Computed values

[SCAN] CsRb2Au3Bi2 [R-3m]: computed minimum direct band gap = 1.262 eV
[r²SCAN+D3(BJ)-ATM] YInS3 (yttrium indium sulfide) [No. 62]: lowest ω_opt(Γ) (< 0 if imaginary) = -44.56 1/cm, mean clamped-ion dielectric constant = 7.256, polarization-averaged long-wavelength refractive index = 2.694